Calculated properties

Formula & Symmetry & Case & Functional & Energy of adsorption Ead of sulfur at the BEEF-vdW level [eV] \\
\hline
Ni₇Si₃ & #12 & (510) surface plane & BEEF-vdW, on RPBE's structures & -1.69 \\